First-principles data

- Al2PAs in R3m: DFT (PBE) C13 37.62 GPa, C33 148.8 GPa, C44 38.11 GPa, Poisson's ratio νH in the Hill approximation 0.258, empirically estimated Vickers hardness 6.509 GPa, polycrystalline longitudinal sound velocity 6.650 km s⁻¹
- HfNbC2 in P-6m2: DFT (PBE) C13 179.9 GPa, C33 427.0 GPa, C44 145.3 GPa, Poisson's ratio νH in the Hill approximation 0.262, polycrystalline longitudinal sound velocity 6.674 km s⁻¹, polycrystalline shear wave velocity 3.788 km s⁻¹
- As2MgSi in P3m1: DFT (PBEsol) C13 34.71 GPa, C33 112.6 GPa, C44 13.80 GPa, Poisson's ratio νH in the Hill approximation 0.405, polycrystalline longitudinal sound velocity 4.408 km s⁻¹, polycrystalline shear wave velocity 1.764 km s⁻¹
- C2HfTa in P4/mmm: DFT (PBEsol) C13 118.6 GPa, C33 670.1 GPa, C44 189.1 GPa, Poisson's ratio νH in the Hill approximation 0.209, polycrystalline longitudinal sound velocity 6.534 km s⁻¹, polycrystalline shear wave velocity 3.965 km s⁻¹
- ScAlO3 in R-3: DFT (PBE) C13 112.6 GPa, C33 317.7 GPa, C44 101.0 GPa, Poisson's ratio νH in the Hill approximation 0.290, polycrystalline longitudinal sound velocity 9.185 km s⁻¹, polycrystalline shear wave velocity 4.995 km s⁻¹; vs measured: ScAlO3 (Pnma): transverse speed of sound 4.86 km/s (polycrystal, bulk density 4.15 g/cm3); ScAlO3 (perovskite, Pnma): longitudinal speed of sound 10.08 km/s (isotropic aggregate)
- Ge7Si5 in R3: GFN1-xTB (tight binding) C13 40.55 GPa, C33 143.9 GPa, C44 29.10 GPa, Poisson's ratio νH in the Hill approximation 0.286, empirically estimated Vickers hardness 5.627 GPa
- Al2AsInP2 in P3m1: DFT (PBEsol) C13 41.39 GPa, C33 143.9 GPa, C44 33.94 GPa
- HfMoN2 in P-6m2: DFT (PBEsol) C13 174.2 GPa, C33 669.5 GPa, C44 194.4 GPa, Poisson's ratio νH in the Hill approximation 0.241, polycrystalline longitudinal sound velocity 7.009 km s⁻¹, polycrystalline shear wave velocity 4.092 km s⁻¹
- FeNi2 in I4/mmm: DFT (PBEsol) C13 176.1 GPa, C33 313.2 GPa, C44 142.7 GPa, largest local magnetic moment (spin contribution) 2.531 Bohr magnetons
- TiMoN2 in P-6m2: DFT (PBE) C13 132.7 GPa, C33 713.4 GPa, C44 202.2 GPa, Poisson's ratio νH in the Hill approximation 0.220, polycrystalline longitudinal sound velocity 9.064 km s⁻¹, polycrystalline shear wave velocity 5.432 km s⁻¹
- GeNbO8ScSi in I-4m2: DFT-LDA C13 152.1 GPa, C33 471.6 GPa, C44 96.13 GPa, largest normal-mode wavenumber at the simulation cell's Brillouin-zone center 1019 cm-1, Poisson's ratio νH in the Hill approximation 0.316, polycrystalline longitudinal sound velocity 8.610 km s⁻¹
- MoSi2Ti in P-6m2: DFT (PBEsol) C13 148.8 GPa, C33 340.0 GPa, C44 142.5 GPa, Poisson's ratio νH in the Hill approximation 0.282, polycrystalline longitudinal sound velocity 7.155 km s⁻¹, polycrystalline shear wave velocity 3.940 km s⁻¹